Computed values

HSE06 with spin-orbit coupling gives PdSSi (Pca2₁) a calculated electronic band gap of 0.88 eV.